| crystal | space group | case | functional | E$_{vac}$ − E$_{F}$ [eV] |
|---|---|---|---|---|
| V$_{3}$Al$_{2}$C | P4$_{1}$32, cubic | (110) surface | r2SCAN | 4.34 |
| Zr$_{3}$Ti$_{2}$Ga$_{3}$ | P6$_{3}$/mcm, hexagonal | (10$\bar{1}$1) surface | r²SCAN+rVV10 | 3.66 |
| InWO$_{4}$ | Cmmm, orthorhombic | (010) surface | r2SCAN | 4.48 |
| Sc$_{2}$Ir$_{5}$BeB$_{2}$ | P4/mbm, tetragonal | (110) surface | r2SCAN | 4.30 |
| ScPd$_{4}$Au$_{4}$ | I4/mmm, tetragonal | (301) surface | r2SCAN | 4.82 |
| Ta$_{2}$Ge | I4/mmm, tetragonal | (103) surface | r2SCAN | 4.32 |
| B2 NiGa | Pm$\bar{3}$m, cubic | (110) surface, NM calculation | r2SCAN | 4.83 |
| FeRh$_{4}$Si$_{2}$ | Pnma, orthorhombic | (010) surface | r2SCAN | 4.76 |
| Zr$_{4}$TaAl$_{3}$ | I4/mcm, tetragonal | (101) surface | r2SCAN | 3.69 |
| antifluorite dirhodium phosphide | - | (110) surface | r2SCAN | 4.80 |
| RePt8 | I4/mmm | (100) surface | r2SCAN | 5.37 |
| Ti$_{4}$InN | C2/m, monoclinic | (31$\bar{2}$) surface | r2SCAN | 3.93 |
| Pb$_{6}$Se$_{5}$ | C2/m, monoclinic | (11$\bar{2}$) surface | r²SCAN+rVV10 | 3.74 |
| Nb$_{4}$Au | R$\bar{3}$m, rhombohedral | (11$\bar{2}$0) surface | r2SCAN | 4.30 |
| La$_{3}$Ru$_{2}$Sn$_{3}$ | C2/m, monoclinic | (001) surface | r2SCAN | 2.86 |
| Ti$_{3}$Ga$_{2}$C$_{2}$ | R$\bar{3}$m, rhombohedral | (0001) surface | r2SCAN | 4.47 |